Relaxed structures from a DFT study of Au on B's site at the As core of the 90° Shockley partial in BAs (F-43m)

They can include metastable forms and reference structures, such as a clean host or a free molecule. Learned potentials proposed many of the starting structures, and made any amorphous part.

The defect in the dipole's cell (As288AuB287), relaxed in r2SCAN:
576
Lattice="16.5858 -16.6472 0.0114 18.557 16.6472 -0.0169 0 0 13.5337" pbc="T T T"
As 17.355 -14.208 0.018
B 19.26 -13.494 0.021
As 13.292 -11.435 0.022
As 19.161 -11.423 0.015
B 15.244 -10.734 0.018
B 21.077 -10.702 0.01
As 15.209 -8.649 0.014
As 21.043 -8.65 0.008
B 17.166 -7.964 0.011
As 17.179 -5.888 0.012
As 22.985 -5.919 0.003
B 24.932 -5.262 0.019
B 7.255 -5.161 0.009
B 13.266 -5.167 0.008
B 19.141 -5.205 0.008
As 24.959 -3.212 0.031
As 7.19 -3.072 0.002
As 13.341 -3.083 0.008
As 19.215 -3.131 0.007
B 21.183 -2.456 -0.002
B 3.221 -2.431 0.023
B 15.354 -2.412 0.009
As 15.567 -0.339 0.022
B 1.004 0.351 0.029
B 17.55 0.35 0.003
As 17.779 2.422 0.008
As 6.497 2.489 0.004
As 12.061 2.554 0.024
B 25.705 2.999 0.021
B 19.764 3.116 0.003
B 13.996 3.178 0.009
As 25.839 5.131 0.027
As 14.074 5.227 0.009
As 19.88 5.191 0.005
B 16.017 5.902 0.005
B 21.863 5.874 0.008
B 27.826 5.918 0.003
As 10.252 7.977 -0.007
As 16.052 7.961 0.005
As 21.902 7.96 0.006
B 12.191 8.637 0.015
B 17.994 8.654 0.002
B 23.871 8.657 0.01
As 12.183 10.675 0.032
As 17.981 10.723 -0.001
As 23.859 10.754 0.003
B 14.106 11.371 -0.004
B 19.917 11.428 0
As 19.846 13.503 -0.001
B 15.963 14.149 -0.01
B 26.904 -2.579 0.111
As 3.001 -0.34 0.063
B 6.746 0.396 0.076
B 11.603 0.571 0.296
As 27.205 -0.584 0.427
B 9.95 0.567 0.992
As 29.512 -0.533 1.542
As 9.328 2.542 1.525
B 10.28 -5.117 1.65
As 10.304 -3.001 1.59
B 7.367 5.969 1.642
As 14.457 -14.232 1.705
B 16.365 -13.503 1.712
As 16.245 -11.429 1.707
As 22.046 -11.395 1.692
B 12.27 -10.707 1.71
B 18.179 -10.731 1.706
As 18.139 -8.661 1.702
As 12.266 -8.623 1.701
As 23.934 -8.648 1.678
B 20.078 -7.967 1.7
B 25.877 -8.002 1.695
B 8.283 -7.942 1.712
B 14.23 -7.935 1.707
As 25.874 -5.974 1.705
As 14.241 -5.854 1.707
As 20.088 -5.906 1.7
As 8.286 -5.824 1.698
B 16.219 -5.183 1.705
B 22.033 -5.232 1.696
As 22.088 -3.175 1.696
As 4.247 -3.103 1.717
As 16.295 -3.108 1.708
B 29.707 -2.568 1.695
B 24.025 -2.525 1.711
B 6.202 -2.361 1.729
B 18.28 -2.426 1.7
B 12.386 -2.35 1.683
As 24.165 -0.465 1.678
As 18.47 -0.354 1.691
B 20.467 0.338 1.668
B 33.258 0.328 1.68
B 14.691 0.366 1.725
As 14.893 2.441 1.703
As 20.718 2.409 1.691
As 3.655 2.455 1.706
Au 28.692 2.909 1.652
B 16.853 3.125 1.702
B 22.742 3.074 1.694
B 5.529 3.197 1.687
B 11.178 3.307 1.685
As 16.959 5.196 1.698
As 22.845 5.166 1.697
As 11.203 5.31 1.693
As 28.836 5.344 1.713
B 24.845 5.84 1.718
B 13.141 5.935 1.698
B 18.921 5.888 1.697
As 13.159 7.97 1.705
As 18.964 7.963 1.696
As 24.873 7.96 1.703
B 15.09 8.653 1.697
B 20.922 8.66 1.696
As 15.076 10.707 1.696
As 20.912 10.743 1.695
B 17.001 11.405 1.692
B 22.865 11.457 1.696
As 16.935 13.465 1.686
B 18.841 14.191 1.69
As 18.639 16.282 1.695
B 27.806 -5.317 1.755
As 27.803 -3.289 1.798
As 12.726 -0.281 1.767
B 3.974 0.376 1.767
As 26.412 2.206 1.787
As 6.038 -0.264 1.867
B 26.066 0.21 1.925
As 9.846 -0.234 3.028
B 8.355 3.28 3.248
B 9.404 -2.294 3.291
B 30.327 0.264 3.346
As 8.333 5.301 3.312
As 17.359 -14.207 3.405
B 19.262 -13.489 3.405
As 13.291 -11.436 3.392
As 19.16 -11.424 3.397
B 15.245 -10.738 3.397
B 21.078 -10.72 3.391
As 15.21 -8.653 3.395
As 21.04 -8.665 3.389
As 9.261 -8.628 3.425
B 17.166 -7.967 3.395
B 22.97 -7.983 3.377
B 11.251 -7.933 3.39
As 17.181 -5.891 3.394
As 22.969 -5.946 3.386
As 11.259 -5.82 3.372
B 24.911 -5.322 3.391
B 13.255 -5.15 3.399
B 19.14 -5.205 3.392
B 7.306 -5.1 3.401
As 24.917 -3.306 3.395
As 30.648 -3.212 3.403
As 13.309 -3.058 3.408
As 19.214 -3.134 3.391
As 7.297 -2.967 3.394
B 21.174 -2.453 3.387
B 3.204 -2.435 3.401
B 15.338 -2.405 3.405
As 21.326 -0.378 3.376
As 32.325 -0.417 3.351
As 2.983 -0.342 3.415
As 15.548 -0.333 3.441
B 23.271 0.292 3.35
B 1.01 0.353 3.391
B 11.788 0.397 3.442
B 17.555 0.351 3.41
As 17.784 2.423 3.394
As 23.634 2.364 3.445
As 12.024 2.483 3.372
As 6.475 2.558 3.393
B 13.972 3.143 3.392
B 19.771 3.114 3.389
B 32.003 3.124 3.393
As 25.833 5.13 3.426
As 14.061 5.208 3.389
As 19.885 5.192 3.388
B 16.009 5.889 3.389
B 21.869 5.878 3.389
B 27.823 5.929 3.407
B 10.252 5.971 3.376
As 10.252 7.994 3.387
As 16.047 7.952 3.387
As 21.911 7.97 3.387
B 12.195 8.638 3.401
B 17.99 8.649 3.388
B 23.886 8.676 3.391
As 12.19 10.669 3.42
As 17.977 10.718 3.385
As 23.886 10.788 3.385
B 14.105 11.381 3.394
B 19.912 11.423 3.385
As 19.837 13.497 3.381
B 15.958 14.157 3.377
B 26.817 -2.6 3.506
As 30.157 2.301 3.486
B 25.681 2.998 3.494
B 6.927 0.564 3.692
As 26.487 -0.604 3.803
B 8.571 0.559 4.401
As 24.212 -0.572 4.929
As 9.191 2.524 4.926
As 10.291 -2.999 5.042
B 7.375 5.956 5.03
As 14.456 -14.222 5.105
B 16.37 -13.502 5.101
As 16.245 -11.429 5.092
As 22.042 -11.387 5.09
B 12.287 -10.745 5.086
B 18.179 -10.732 5.09
As 18.138 -8.663 5.087
As 23.937 -8.652 5.065
As 12.254 -8.648 5.078
B 14.224 -7.957 5.086
B 20.077 -7.972 5.082
B 25.874 -7.988 5.088
B 8.277 -7.929 5.106
As 25.872 -5.959 5.096
As 14.238 -5.87 5.084
As 20.085 -5.913 5.083
As 8.283 -5.822 5.097
B 27.808 -5.31 5.123
B 16.218 -5.193 5.086
B 22.029 -5.245 5.077
B 10.273 -5.115 5.07
As 22.074 -3.197 5.078
As 4.227 -3.122 5.086
As 16.3 -3.117 5.087
B 24.014 -2.585 5.074
B 29.661 -2.52 5.086
B 6.16 -2.365 5.084
B 18.285 -2.428 5.084
B 12.337 -2.344 5.121
As 18.48 -0.354 5.095
As 29.486 -0.432 5.055
B 20.455 0.343 5.077
B 33.252 0.339 5.051
B 3.852 0.373 5.12
B 14.573 0.372 5.146
As 26.975 2.344 5.132
As 14.877 2.44 5.092
As 20.695 2.415 5.096
As 3.649 2.461 5.088
B 16.848 3.12 5.084
B 22.693 3.096 5.105
B 28.955 3.094 5.061
B 5.532 3.217 5.09
B 11.129 3.179 5.059
As 11.175 5.237 5.063
As 16.957 5.194 5.082
As 22.834 5.18 5.088
As 28.882 5.187 5.063
B 13.12 5.901 5.081
B 18.921 5.884 5.081
B 24.839 5.858 5.096
As 13.147 7.95 5.088
As 18.963 7.959 5.079
As 24.868 7.971 5.089
B 15.085 8.636 5.079
B 20.921 8.654 5.08
As 15.076 10.69 5.077
As 20.907 10.736 5.076
B 16.997 11.408 5.077
B 22.857 11.444 5.077
As 16.934 13.477 5.073
B 18.846 14.194 5.074
As 18.651 16.286 5.064
As 27.794 -3.28 5.157
As 5.803 -0.284 5.173
As 12.494 -0.256 5.242
B 27.528 0.306 5.301
As 8.677 -0.263 6.405
B 9.136 -2.324 6.666
As 21.42 -0.382 6.73
As 32.365 -0.382 6.745
B 23.473 0.302 6.701
B 30.42 0.298 6.711
As 23.74 2.371 6.743
B 8.353 3.26 6.659
As 8.325 5.285 6.716
As 17.354 -14.206 6.795
B 19.262 -13.492 6.792
As 13.293 -11.44 6.781
As 19.162 -11.421 6.783
B 15.246 -10.737 6.784
B 21.078 -10.701 6.777
As 9.28 -8.672 6.783
As 15.206 -8.654 6.78
As 21.044 -8.648 6.775
B 11.256 -7.96 6.769
B 17.165 -7.966 6.78
B 22.981 -7.964 6.76
As 11.271 -5.852 6.752
As 17.179 -5.89 6.779
As 22.988 -5.917 6.77
B 24.934 -5.261 6.786
B 7.254 -5.156 6.784
B 13.263 -5.173 6.776
B 19.142 -5.204 6.776
As 24.963 -3.21 6.796
As 30.645 -3.231 6.761
As 7.189 -3.069 6.774
As 13.339 -3.087 6.777
As 19.22 -3.13 6.777
B 21.191 -2.452 6.768
B 3.22 -2.429 6.792
B 15.352 -2.415 6.777
As 3 -0.339 6.833
As 15.566 -0.341 6.791
B 17.548 0.35 6.774
B 1.003 0.353 6.801
B 6.746 0.398 6.843
As 17.775 2.422 6.781
As 30.011 2.371 6.776
As 6.499 2.49 6.771
As 12.06 2.555 6.79
B 25.826 3.014 6.791
B 19.758 3.116 6.781
B 31.952 3.13 6.768
B 13.995 3.179 6.776
As 25.847 5.133 6.777
As 14.073 5.228 6.776
As 19.88 5.191 6.776
B 27.841 5.845 6.765
B 10.251 5.948 6.752
B 16.016 5.902 6.772
B 21.865 5.876 6.779
As 10.252 7.977 6.76
As 16.051 7.961 6.772
As 21.902 7.961 6.776
B 12.191 8.637 6.782
B 17.993 8.656 6.77
B 23.871 8.656 6.78
As 12.183 10.675 6.798
As 17.979 10.725 6.769
As 23.859 10.754 6.772
B 14.106 11.369 6.762
B 19.916 11.429 6.769
As 19.844 13.505 6.768
B 15.945 14.173 6.756
B 26.907 -2.583 6.873
B 11.602 0.571 7.063
As 27.213 -0.586 7.168
B 9.95 0.567 7.759
As 29.494 -0.559 8.308
As 9.328 2.542 8.292
As 23.935 -8.648 8.445
B 10.28 -5.121 8.417
As 10.303 -3.004 8.357
B 12.384 -2.352 8.45
As 24.234 -0.409 8.449
B 20.474 0.339 8.434
B 33.239 0.343 8.448
B 7.368 5.97 8.409
As 14.421 -14.218 8.474
B 16.349 -13.5 8.478
As 16.245 -11.428 8.474
As 22.047 -11.394 8.459
B 12.261 -10.785 8.474
B 18.18 -10.73 8.473
As 12.237 -8.67 8.467
As 18.141 -8.658 8.469
B 8.291 -7.963 8.479
B 14.214 -7.969 8.473
B 20.082 -7.962 8.467
B 25.877 -8.003 8.462
As 25.874 -5.975 8.472
As 14.229 -5.874 8.473
As 20.096 -5.898 8.467
As 8.29 -5.834 8.465
B 27.805 -5.32 8.521
B 16.212 -5.195 8.472
B 22.045 -5.22 8.463
As 22.11 -3.153 8.464
As 4.247 -3.103 8.484
As 16.291 -3.115 8.475
B 29.703 -2.585 8.461
B 24.063 -2.493 8.48
B 6.201 -2.357 8.496
B 18.28 -2.429 8.467
As 18.473 -0.355 8.459
As 12.724 -0.282 8.534
B 3.975 0.378 8.534
B 14.688 0.365 8.492
As 26.733 2.315 8.541
As 14.888 2.441 8.47
As 20.731 2.408 8.457
As 3.659 2.456 8.472
B 28.865 2.986 8.466
B 16.846 3.126 8.469
B 22.773 3.072 8.459
B 5.533 3.199 8.453
B 11.178 3.307 8.452
As 28.829 5.121 8.463
As 16.957 5.196 8.465
As 22.855 5.165 8.464
As 11.203 5.31 8.46
B 24.86 5.831 8.484
B 13.14 5.936 8.465
B 18.919 5.89 8.464
As 13.158 7.971 8.472
As 18.963 7.964 8.463
As 24.877 7.953 8.47
B 15.09 8.653 8.464
B 20.921 8.662 8.463
As 15.075 10.706 8.463
As 20.911 10.744 8.461
B 16.996 11.414 8.459
B 22.864 11.457 8.463
As 16.923 13.481 8.452
B 18.834 14.196 8.456
As 18.627 16.288 8.462
As 27.798 -3.292 8.566
As 6.039 -0.262 8.634
B 26.194 0.283 8.703
As 9.845 -0.235 9.794
B 8.356 3.28 10.014
B 22.972 -7.981 10.143
As 11.257 -5.831 10.136
B 9.404 -2.294 10.056
As 21.342 -0.373 10.137
As 32.289 -0.39 10.11
B 23.296 0.302 10.11
B 30.243 0.302 10.082
As 29.979 2.375 10.136
As 12.023 2.483 10.139
B 19.768 3.113 10.146
B 31.941 3.116 10.147
As 8.333 5.301 10.079
B 10.252 5.97 10.144
As 17.975 10.72 10.149
As 23.887 10.786 10.15
B 19.91 11.424 10.15
As 19.835 13.498 10.145
B 15.943 14.173 10.143
As 17.362 -14.206 10.16
B 19.265 -13.488 10.167
As 13.288 -11.449 10.167
As 19.161 -11.423 10.163
B 15.243 -10.744 10.165
B 21.079 -10.718 10.157
As 9.279 -8.678 10.17
As 15.206 -8.66 10.163
As 21.042 -8.663 10.156
B 11.251 -7.952 10.155
B 17.164 -7.969 10.161
As 17.18 -5.893 10.16
As 22.973 -5.942 10.153
B 24.915 -5.317 10.158
B 13.252 -5.158 10.165
B 19.142 -5.204 10.158
B 7.306 -5.099 10.161
As 24.927 -3.299 10.164
As 30.644 -3.217 10.17
As 13.307 -3.063 10.173
As 19.219 -3.133 10.156
As 7.297 -2.966 10.157
B 3.203 -2.434 10.166
B 15.336 -2.408 10.17
B 21.182 -2.448 10.152
As 2.983 -0.342 10.179
As 15.546 -0.335 10.205
B 1.01 0.355 10.152
B 11.787 0.398 10.209
B 17.553 0.351 10.173
As 17.781 2.423 10.155
As 23.702 2.361 10.183
As 6.476 2.559 10.16
B 13.969 3.143 10.159
As 25.843 5.126 10.208
As 14.06 5.208 10.156
As 19.886 5.192 10.151
B 27.842 5.835 10.174
B 16.008 5.89 10.156
B 21.873 5.878 10.152
As 10.252 7.993 10.155
As 16.046 7.953 10.154
As 21.911 7.97 10.151
B 12.195 8.637 10.168
B 17.988 8.65 10.153
B 23.887 8.673 10.156
As 12.189 10.669 10.188
B 14.104 11.378 10.16
B 26.825 -2.594 10.276
B 25.817 3.007 10.254
B 6.927 0.565 10.459
As 26.514 -0.59 10.583
B 8.571 0.559 11.168
As 24.214 -0.566 11.698
As 9.191 2.524 11.693
As 14.465 -14.223 11.832
B 16.375 -13.503 11.846
As 23.937 -8.653 11.832
As 12.254 -8.65 11.849
B 20.077 -7.971 11.848
B 8.279 -7.936 11.848
As 20.086 -5.912 11.849
As 8.284 -5.826 11.845
B 22.03 -5.243 11.843
B 10.273 -5.117 11.831
As 22.076 -3.194 11.844
As 10.291 -3 11.806
B 24.018 -2.58 11.84
B 29.658 -2.527 11.848
B 6.16 -2.365 11.848
B 18.285 -2.428 11.848
As 29.48 -0.443 11.813
B 20.455 0.343 11.833
B 33.251 0.336 11.806
As 20.698 2.415 11.838
B 16.849 3.12 11.848
B 22.698 3.094 11.833
B 11.128 3.179 11.826
As 11.175 5.237 11.83
As 16.957 5.194 11.847
As 22.836 5.178 11.849
B 13.119 5.901 11.848
B 18.922 5.884 11.844
B 7.374 5.956 11.796
As 18.963 7.959 11.843
B 15.084 8.636 11.846
B 20.921 8.653 11.844
As 15.076 10.69 11.844
As 20.907 10.735 11.84
B 16.998 11.406 11.838
B 22.858 11.443 11.841
As 16.935 13.474 11.831
B 18.846 14.193 11.837
As 18.652 16.284 11.822
As 16.245 -11.43 11.857
As 22.042 -11.388 11.857
B 12.288 -10.747 11.86
B 18.179 -10.732 11.856
As 18.138 -8.662 11.854
B 14.223 -7.958 11.853
B 25.873 -7.988 11.854
As 25.872 -5.96 11.863
As 14.238 -5.871 11.85
B 27.806 -5.31 11.891
B 16.218 -5.193 11.851
As 27.792 -3.282 11.93
As 4.227 -3.122 11.85
As 16.3 -3.117 11.852
B 12.337 -2.344 11.886
As 18.48 -0.354 11.855
As 5.803 -0.284 11.938
B 3.853 0.372 11.885
B 14.572 0.372 11.911
As 14.877 2.44 11.857
As 3.65 2.461 11.852
B 28.964 3.085 11.889
B 5.532 3.216 11.856
As 28.886 5.179 11.875
B 24.84 5.856 11.874
As 13.146 7.95 11.855
As 24.869 7.968 11.853
As 12.494 -0.257 12.007
As 26.977 2.343 11.962
B 27.53 0.304 12.106
As 8.677 -0.264 13.172
B 9.137 -2.325 13.431
B 30.485 0.24 13.433
As 30.213 2.265 13.415
B 8.351 3.259 13.426
B 13.47 -13.518 13.528
As 9.266 -8.633 13.533
B 22.979 -7.965 13.526
B 11.257 -7.946 13.535
As 11.272 -5.843 13.516
As 30.649 -3.229 13.528
As 21.403 -0.386 13.49
As 32.401 -0.423 13.506
B 23.443 0.294 13.465
As 23.676 2.37 13.486
As 8.324 5.285 13.483
B 10.251 5.948 13.519
